First-principles data

Crystal	Space group	Functional	Result
trigonal Y<sub>2</sub>PoS<sub>2</sub>	P-3m1	r2SCAN with spin–orbit coupling	valence split off energy 1.74 eV; valence spin splitting 0.00 meV; valence spin splitting coefficient α 0.00 eV Å; conduction spin splitting 0.00 meV; conduction spin splitting coefficient α 0.00 eV Å
wurtzite beryllium sulfide	-	r2SCAN with spin–orbit coupling	valence split off energy 0.095 eV; valence spin splitting 0.00 meV; conduction spin splitting 0.00 meV
tetragonal MgTiNi<sub>2</sub>Bi<sub>2</sub>	I-42d	r2SCAN with spin–orbit coupling	valence split off energy 0.18 eV; valence spin splitting 9 meV; valence spin splitting coefficient α 0.19 eV Å; conduction spin splitting 25 meV
orthorhombic Ba<sub>2</sub>SrS<sub>3</sub>	Immm	r2SCAN with spin–orbit coupling	valence split off energy 0.13 eV; valence spin splitting 0.00 meV; valence spin splitting coefficient α 0.00 eV Å; conduction spin splitting 0.00 meV; conduction spin splitting coefficient α 0.00 eV Å